DFT results

Calculations on monoclinic C6Cl2P2S4 (space group #14) with HSE06+D3(BJ) yield a calculated smallest direct gap of 1.017 eV and a hole mass (harmonic mean over directions) of 1.980 m_e.
Calculations on cubic NaSrGeNbO6 (space group #216) with DD-PBE0 yield a calculated smallest direct gap of 5.051 eV.